[r²SCAN] InCuCoSc (F-43m, No. 216): cell length a = 6.349 Å
[r²SCAN] NbTa2VC4 (R-3m, No. 166), tungsten at the niobium position (W(Nb)), substitution level 1/4: cell length a = 3.114 Å, length of lattice vector c = 30.24 Å, average distance from the dopant site to its 6 nearest neighbors = 2.211 Å, per-atom volume change ΔV/V0 = -0.572 %
[r²SCAN] Al2InAs2Sb (I-4m2, No. 119): cell length a = 4.225 Å, length of lattice vector c = 18.00 Å
[r²SCAN] AlZn7 (Fm-3m, No. 225): cell length a = 7.759 Å